Crystal	Space group	Case	Method	Remark	Result
the gas-phase dissociative ionization e⁻ + SeH(vinyl) → SeH + C2H3⁺ + 2 e⁻	-	-	r²SCAN-D4//ωB97X-D3(BJ)	not checked against measurements	thermochemical reaction threshold ΔE(0 K) 11.72 eV
Mo	Im-3m	Ar solute substituting for Mo at the edge dislocation with Burgers vector 1/2⟨111⟩, Burgers vector b = 1/2⟨111⟩, ξ = ⟨112⟩, glide on (110), linear defect density of 1 per 7.7 Å	DFT-PBEsol	-	Ar nearest-neighbour distance at the dislocation core 2.61 angstrom; Loewdin partial charge of the argon atom at the dislocation core 0.34 e; distance of the lowest-energy site from the dislocation core centre 1.6 angstrom; ΔV/V (Voronoi) of its most favorable site in the clean core 15.5 %
Si(111) with one H bonded to every outermost Si atom	-	etch step (*Si)GeH(OH)2 → *SiH + Ge(OH)2(g) (Ge(OH)2 leaving), cell area 1.15 nm²	HSE06-D3(BJ)//r²SCAN+rVV10	not checked against measurements	E_rxn to the adsorbed product state 0.56 eV
wurtzite Al0.67Sc0.33N(0001) film sandwiched between Ti-terminated TiN(111) electrodes under short-circuit conditions	-	8 cation planes thick, ordered alloy with zigzag chains of the rarer cation, rock-salt TiN strained to fit the film, single domain, with 1/3 N added for each outermost cation at its top interface, at the top electrode	PBEsol with a finer k-mesh on r²SCAN+rVV10 geometries	the same calculation in r2SCAN+rVV10 missed its lab check; the electrode is strained by up to 5.6%; an interface reacted; carriers spilled into the film in r2SCAN+rVV10, so barriers and fields reflect a pinned band edge, not the interface; includes any change in the interface's bonding	switching-induced shift of the electron injection barrier (P away from minus toward the electrode) -1.77 eV
(001) SnF4 surface	-	reaction Sn(NMe2)* + 3 F* → Sn vacancy + SnF3(NMe2)(g) at a top Sn atom (originally bonded to 6 F), cell area 1.65 nm²	HSE06-D3(BJ)//r²SCAN+rVV10	not checked against measurements	etch product desorption energy 4.35 eV
In2O3 with an amorphous structure	-	In atom (bonded to 6 O; 3.78 Å from the defect) at an O vacancy holding two H (charge +2; as one H on metal and a hydroxyl; the missing O was bonded to 4 In; nearest metals In at 2.0 Å, In at 2.1 Å, In at 2.7 Å, In at 2.8 Å and In at 3.8 Å)	HSE06 on r²SCAN geometries	such values missed their lab check, which had only other elements; a learned potential made the glass	QCC C_Q for In-115 162 MHz
amorphous InGaZnO4 (cooled at 270 K/ps)	-	O atom (bonded to 1 In, 1 Ga and 2 Zn; 2.97 Å from the defect) at interstitial H (charge -1; as H on metal; nearest metals Ga at 1.7 Å, In at 2.3 Å, Ga at 2.5 Å, Ga at 2.6 Å and Zn at 3.1 Å)	DFT-r2SCAN	not checked against measurements; a learned potential made the glass; usually not the lowest form at this charge; without the cell's charged background, about 0.2 eV higher per unit of positive charge; with the core hole its sign may differ	O 1s binding energy shift in the initial-state approximation, relative to the O mean in the pristine film 0.14 eV; defect-induced initial-state shift in the O 1s binding energy of the same atom -0.07 eV
NH2/H-terminated GaN(10-10) (one NH2 per surface Ga, one H per surface N)	-	reaction N-GaMe2* + NH2 → N-GaMe(CH2)* + NH3 (hydrogen abstraction by a radical; following N-H* + GaMe3 → N-GaMe2* + CH4; the grafted Ga is bonded to one N and one NH2 of the surface), simulation cell of area 0.99 nm²	RPBE//r²SCAN+rVV10	not checked against measurements	ΔE from infinitely separated reactants to infinitely separated products -0.42 eV; reaction energy at the best site found, after byproduct desorption and relative to the separated reactants -0.46 eV; energy of the adsorbed products relative to the separated reactants, prior to desorption -0.46 eV; ΔE_des (gaseous product) 0.04 eV
CH3CHNCH3 on Al-terminated RuAl(100)	-	-	optB88-vdW//rev-vdW-DF2	the same calculation in rev-vdW-DF2 missed its lab check on binding energies	Gibbs free energy change on adsorption (harmonic) at 200 °C and 10 Pa -0.17 eV; Gibbs free energy change on adsorption (harmonic) at 300 °C and 10 Pa 0.11 eV; Gibbs free energy change on adsorption (harmonic) at 400 °C and 10 Pa 0.39 eV
Bi substitutional at the Sn site of freestanding single-layer 1T-SnS2	-	-	r²SCAN+rVV10 + spin-orbit coupling	such values missed their lab check	(−1/0) defect level above the top of the valence band 1.10 eV; (−1/0) defect level below the bottom of the conduction band 0.86 eV; vacuum-aligned ε(0/-1) -6.02 eV
a-Si3N4 with 4.3 NH2/nm² and 4.3 NH/nm²	-	reaction Ru(chd)(CO)3 → RuC9H8O3(NH2)* (in which the surface's Si-N bond parts, with what it took from the surface in brackets; Ru(chd)(CO)3 = tricarbonyl(1,3-cyclohexadiene)ruthenium) at a full inhibitor layer of acetylacetone (enol) (bound by Hacac + NH2* → C5H7O2* + NH3; 3.4 per nm²), 1.16 nm² supercell, gas pressure 10 Pa	transition-state theory on ωB97M-V//r²SCAN+rVV10	not checked against measurements; from a constrained structure, not a true saddle; its edge-sharing tetrahedra may be unusually reactive; one patch of a glass that a learned potential made; the slab has a lower form; with estimated vibrations	log10 of the surface reaction rate constant relative to the adsorbed state, k in s⁻¹, T = 250 °C -32.2
W	Im-3m	(5 5 -2) facet, stepped surface with (110) terraces, unreconstructed	r²SCAN+rVV10 on rescaled PBEsol geometries	not checked against measurements	surface formation energy 4.20 J m-2
gas-phase dipolar dissociation e⁻ + AlH(AsH3) → AlH⁻ + AsH3⁺ + e⁻	-	-	PBE0-D3(BJ)//ωB97X-D3(BJ)	not checked against measurements; the neutral has a lower form	thermochemical reaction threshold ΔE(0 K) 9.65 eV
amorphous SiO2 with 4.1 OH per nm²	-	reaction benzotriazole → C6H4N3* + H* (by N-H scission, opening one of the surface's Si-O bonds), 1.45 nm² cell	rev-vdW-DF2//r²SCAN+rVV10	not checked against measurements; one patch of a glass that a learned potential made; the slab has a lower form	reaction energy to the adsorbed products, relative to the separated reactants -0.40 eV
perovskite (SrTiO3)_4 containing 3 substitutional Ba at Sr positions	-	lowest arrangement found, (111) film clamped to the lattice of SrRuO3, space group Pm	HSE06 on r²SCAN+rVV10 geometries	not checked against measurements; for one orientation of the dopants	calculated electronic band gap 3.60 eV
H2S on clean Ta-terminated θ-TaN(0001)	-	molecularly adsorbed at 1.12 per nm²	r²SCAN+rVV10	this method missed its lab check; the surface is metastable, as it has a lower form; at best metastable, as a reacted form is lower in r2SCAN+rVV10	electronic adsorption energy ΔE_ads, exothermic negative -1.82 eV
fluorine incorporated in place of oxygen in an amorphous In-Ga-O network (In-to-Ga ratio of 1 to 2)	-	O site with Ga nearest neighbors at 1.88, 1.94, 2.03 and 2.07 Å before doping, E_C − E_F = 0, energies referred to ½F2 and ½O2	HISS	a learned potential made the glass; not checked against measurements; one site in one model	formation energy in charge state +1 0.00 eV
elementary step HCOOH* → HCOO* + H* on Rh(111) precovered with 1.9 cyclopentadienyl groups per nm²	-	A = 1.57 nm²	harmonic transition-state theory on rev-vdW-DF2	this method missed its lab check on clean surfaces' barriers; any barrier to entering the layer is left out	common logarithm of the reaction probability per surface collision from the gas phase at 300 °C, layer blocking not included 0.0
normal Ga-O bond near the interface of a-HfO2 on a-InGa3Zn2O8	-	2.2 Å into the amorphous InGa3Zn2O8 from interface 1, total charge 0, reaction: Ga-O + H2O → Ga-OH + H-O	HISS	one path at one site in one model; an end point may not be fully relaxed; may include a change elsewhere in the stack; not checked against measurements	initial-state energy relative to the isolated neutral site and gas-phase H2O -0.16 eV; ΔE_TS vs. neutral site + H2O(g) 0.38 eV; formation energy of the final state from the neutral site and gas-phase H2O -0.05 eV
amorphous In-Ga-Zn-O (In:Ga:Zn = 2:1:1)	-	Zn atom (bonded to 4 O; 2.30 Å from the defect) at interstitial H (charge -1; as H on metal; nearest metals In at 1.8 Å, Zn at 1.9 Å, Zn at 1.9 Å, Zn at 2.3 Å and Ga at 3.2 Å)	DFT-r2SCAN	not checked against measurements; a learned potential made the glass; usually not the lowest form at this charge; without the cell's charged background, about 0.2 eV higher per unit of positive charge; with the core hole its sign may differ	Zn 1s binding energy shift in the initial-state approximation, relative to the Zn mean in the pristine film -0.63 eV; defect-induced initial-state shift in the Zn 1s binding energy of the same atom -0.17 eV
excess Rh atom in non-crystalline Al2O3	-	q = +1, E_F = E_g/2 above the VBM, average of the lowest-energy sites of all cells	r²SCAN+rVV10 on r²SCAN geometries	not checked against measurements; a learned potential made the glass	solution energy with respect to elemental bulk Rh 2.81 eV; E_sol vs. isolated Rh atom -2.97 eV
amorphous In-Ga-Zn-O (In:Ga:Zn = 4:1:1)	-	O atom (bonded to 3 In; 2.69 Å from the defect) at an O vacancy holding one H (charge +1; as H on metal; the missing O was bonded to 2 In and 1 Ga; nearest metals In at 2.0 Å, In at 2.2 Å, Ga at 2.9 Å, In at 3.3 Å and In at 3.9 Å)	HSE06 on r²SCAN geometries	such values missed their lab check; a learned potential made the glass; includes a lasting rearrangement of the glass	C_Q(¹⁷O) 3.69 MHz
m-ZrO2	-	C_O defect, charge +1, spin 1/2, on the O site with 3 Zr at a mean 2.09 Å, about C1 symmetry, nucleus: O with 4 Zr at 2.16 to 2.29 Å, 2.65 Å from the atom with the most spin	DFT-HSE06	this charge is never the stable one	integrated p spin density inside the atomic PAW sphere 0.019 electrons
gas-phase reaction Se(NiPr2)2 → SeH(NiPr2) + iPrN=CMe2	-	-	CCSD(T)//PBE0-D3(BJ)	not checked against measurements	enthalpy change of the reaction at 298 K 19.0 kJ/mol
reactant complex of the gas-phase silylation Cu(Me-amd) + Si2H6 → Cu(SiH3) + SiH3N(C(CH3)(NCH3))(CH3)	-	singlet; Me-amd: N,N'-dimethylacetamidinate	ωB97X-D3(BJ)	-	Si–N distance (bond formed in the reaction) 3.42 angstrom; Mayer bond order of the new Si–N bond made by the reaction 0.07
cubic (zinc blende) AlN with 12.5 cation% substitutional Zn and compensating N vacancies (4.17% of N sites)	-	fully relaxed Al42Zn6N46 supercell, one special quasi-random structure	r²SCAN+rVV10	-	average QTAIM atomic charge of Al 2.48 e; average QTAIM atomic charge of Zn 1.01 e; average QTAIM atomic charge of N -2.40 e
gas-phase ion-pair formation e⁻ + MoCl3(PMe3) → MoCl2(PMe3)⁺ + Cl⁻ + e⁻	-	-	r²SCAN-D4//ωB97X-D3(BJ)	not checked against measurements; a ground state's spin is unsure	thermochemical reaction threshold ΔE(0 K) 6.85 eV
clean Ru(0001) surface	-	C atom (in C2H5Zn; bonded to 2 H, C and Zn) of the adsorbed product of the step ZnEt2 → ZnEt* + Et*, at a coverage of 0.99/nm²	RPBE ΔSCF on r²SCAN+rVV10 geometries	not checked against measurements; the product may have lower forms; a charge-transfer final state, so the main line may lie higher	core-level C 1s binding-energy shift (relative to C bonded to 2 H, C and Zn in gaseous ZnEt2, after adding the adsorbate-free surface's work function) -1.51 eV
bare m-HfO2(-111) surface	-	surface Hf atom (bonded to 6 O, and to Cl of the adsorbate; 1.3 Å below the adsorbate-free surface's top heavy atom) beside the adsorbed product of the step MoO2Cl2 → MoO2Cl* + Cl*, at a coverage of 0.76/nm²	HSE06 ΔSCF on r²SCAN+rVV10 geometries	its lab check passed, but had no case like this; its calibration, in a metal, may not carry over; the product may have lower forms; less sure for a transition metal in a compound	hafnium 4f7/2 ionisation energy referred to the adsorbate-free surface's vacuum level after calibration against a single measured line 21.65 eV
bond-breaking step that turns adsorbed NH3 into adsorbed NH2 plus hydrogen adatom on Al/Rh-terminated RhAl(110)	-	-	harmonic transition-state theory on r²SCAN+rVV10//rev-vdW-DF2	the same calculation in rev-vdW-DF2 missed its lab check on barriers	lg(k_fwd/s⁻¹) at 200 °C 1.2; lg(k_fwd/s⁻¹) at 300 °C 3.2; lg(k_fwd/s⁻¹) at 400 °C 4.6; common logarithm of the rate constant of the back reaction in s⁻¹ per site, at 300 °C and unit coverages 1.4; log10 γ at 300 °C, γ = reaction probability per gas-surface collision -4.0
monolayer Ga2Se3 in the α-In2Se3 structure	-	biaxial strain: -2%, polarization reversal: uniform, lattice: fixed	r²SCAN+rVV10	not checked against measurements	switching barrier 70.53 meV per 5-atom cell
Ru(dmbd)(CO)2* on a-TiO2 (4.1 OH per nm²), formed via Ru(dmbd)(CO)3 → Ru(dmbd)(CO)2* + CO	-	reaction Ru(dmbd)(CO)2* + H2 → RuH(CO)2(dmbd·H)* (and then RuC8H12O2 leaves to the gas), supercell area of 1.46 nm²	optB88-vdW//r²SCAN+rVV10	not checked against measurements; a lower path may exist; one patch of a glass that a learned potential made; the saddle may be that of another motion	activation barrier relative to the adsorbed state 0.83 eV; transition-state energy relative to the separated reactants 0.58 eV